r2SCAN meta-GGA predicts that Hf3Mn4Ni9 (P-3m1) has a mass per unit volume of 10.25 g/cm3, an E_compound − E_competing phases of 120 meV/atom, a cohesive energy Ec of 4.89 eV atom⁻¹ and a density of states at the Fermi energy of 0.51 per eV per atom.

r2SCAN meta-GGA gives zinc(II) oxide (ZnO) (Cmmm) a mass per unit volume of 6.37 g/cm3, an E_compound − E_competing phases of 150 meV/atom and a cohesive energy Ec of 3.64 eV atom⁻¹. As measured, ZnO (P63mc) has a density of 5.606 g/cm³ (bulk) and a cohesive energy of 3.78 eV per atom (printed per chemical bond, four bonds per atom pair).

r2SCAN meta-GGA gives Cu2Co2Pd12S7 (P-43m) a G of 42 GPa and a tensile modulus of 113 GPa.

r2SCAN meta-GGA gives Ti3Co8ZnSi4 (Pm-3m) an E_f of -0.57 eV atom⁻¹.

r2SCAN meta-GGA gives MnRu2Se5 (Cmc2_1) a mass per unit volume of 7.43 g/cm3, an E_compound − E_competing phases of 56 meV/atom and a cohesive energy Ec of 4.13 eV atom⁻¹.

r2SCAN meta-GGA gives Mn5NiSi6 (P2_1) a volume per atom of 11.6 Å^3/atom.

r²SCAN+DMFT at 600 K with a fixed double counting gives Ca7LaCo8N8 (I-4m2) a spectral weight on magnetic ions normalised to the total at the poorer edge of the DMFT energy gap, assigned 0 if there is no gap or a broad band sets it of 0.00 %.

r2SCAN meta-GGA gives MgMnPd2 (Pmma) an E_compound − E_competing phases of 107 meV/atom and a density of states at the Fermi energy of 0.31 per eV per atom.

r²SCAN+rVV10 predicts that MgMnCo3Ge (P6_3mc) has a volume per atom of 13.1 Å^3/atom.

r2SCAN meta-GGA predicts that a (001) slab of Co5Al4Si (P4/mmm) has an E_vac − EF of 4.71 eV.

r2SCAN meta-GGA gives Zn3InN3 (R3m) a mass per unit volume of 6.54 g/cm3, an E_compound − E_competing phases of 40 meV/atom, a cohesive energy Ec of 3.03 eV atom⁻¹ and a density of states at the Fermi energy of 0.00 per eV per atom.

r2SCAN meta-GGA gives Ni3GaAl (C2/m) a mass per unit volume of 7.87 g/cm3, an E_compound − E_competing phases of 21 meV/atom, a cohesive energy Ec of 4.54 eV atom⁻¹ and a density of states at the Fermi energy of 0.54 per eV per atom.

r2SCAN meta-GGA predicts that Zr2VB2 (P4/mbm) has a B0 of 171 GPa.

r2SCAN meta-GGA predicts that a (211) slab of TiWMn2 (Fm-3m) (NM calculation) has an E_vac − EF of 3.88 eV.

HSE06 hybrid DFT predicts that KBaLaTi2ReO9 (P3m1) has a volume per atom of 12.3 Å^3/atom.

DFT-LDA gives ZrNb3Mn4Si4 (P-62m) a volume per atom of 13.4 Å^3/atom.